Computed values

YC₃O₆H₃ [R3m, No. 160], neutral vacant hydrogen site, periodic cell with 26 atoms | MVS | net spin moment of the cell: 1.001 μB | largest spin moment on one atom: 0.360 μB
LN-type zinc metatitanate, rhodium at the zinc position, 1 of 8 replaced | r2SCAN+D3(BJ)-ATM | net spin moment of the cell: 1 μB | largest spin moment on one atom: 0.500 μB
copper metasilicate [Pmma, No. 51], niobium at the silicon position, 12.5% Nb doping | rVV10 (remark: not the ground state) | net spin moment of the cell: 7 μB | largest spin moment on one atom: 0.623 μB
AlGaCu₂O₄ [Imm2, No. 44], mercury at the copper position (site 2 of 3), 1 of 8 replaced | PBEsol | net spin moment of the cell: 0.968 μB | largest spin moment on one atom: 0.169 μB
Cd₂MgCl₆, neutral vacant chlorine site (next to 1 Cd and 2 Mg) in a sheet, periodic cell with 27 atoms | PBEsol+SOC | net spin moment of the cell: 1 μB | largest spin moment on one atom: 0.275 μB | largest orbital moment on one atom, in size: 0.002 μB
Ca2Bi2O7 [Imma], Zr substituting for Bi (site 1 of 2), 1 in 8 | PBEsol | net spin moment of the cell: 1 μB | largest spin moment on one atom: 0.219 μB
K2TlGaF6 [R-3], O substituting for F, 1 in 18 | PBEsol | net spin moment of the cell: 1 μB | largest spin moment on one atom: 0.380 μB
CuSrSeF [P4/nmm, No. 129], antimony at the selenium position, 1 of 8 replaced | DD-r2SCANH (remark: doubtful) | net spin moment of the cell: 1 μB
K₄H₃Cl [Cmmm, No. 65], neutral vacant potassium site (next to 1 Cl and 5 H), periodic cell with 48 atoms | PBEsol | net spin moment of the cell: 1 μB | largest spin moment on one atom: 0.118 μB
HgTl₂SiTe₄ [I4̄2m, No. 121], neutral hydrogen in an interstitial position, periodic cell with 32 atoms | LDA (remark: doubtful: the moment doesn't fit the electron count, so bands are partly filled on this k-mesh) | net spin moment of the cell: 0.537 μB | largest spin moment on one atom: 0.175 μB
Pb₈SSe₆Te [Cmmm, No. 65], antimony at the selenium position (site 2 of 2), 1 of 12 replaced | DD-r2SCANH (remark: doubtful) | net spin moment of the cell: 0.250 μB | largest spin moment on one atom: 0.086 μB
cubic yttrium oxide [Ia3̄, No. 206], hydrogen at the oxygen position, 1 of 24 replaced | PBEsol | net spin moment of the cell: 1 μB | largest spin moment on one atom: 0.057 μB
NbCuK₂S₄ [Fddd, No. 70], zinc at the copper position, 1 of 4 replaced | MVS | net spin moment of the cell: 1.001 μB | largest spin moment on one atom: 0.297 μB
CaS₂O₆, scandium at the calcium position in a sheet, 1 of 4 replaced | r2SCAN | net spin moment of the cell: 1 μB | largest spin moment on one atom: 0.671 μB
CsClF₆ [R3̄, No. 148], neutral hydrogen in an interstitial position, periodic cell with 24 atoms | r2SCAN | net spin moment of the cell: 1 μB | largest spin moment on one atom: 0.467 μB
ordered In₀.₁₂₅Al₀.₈₇₅As [Pmm2, No. 25], neutral vacant arsenic site (site 2 of 6), periodic cell with 32 atoms | LDA (remark: doubtful) | net spin moment of the cell: 0.919 μB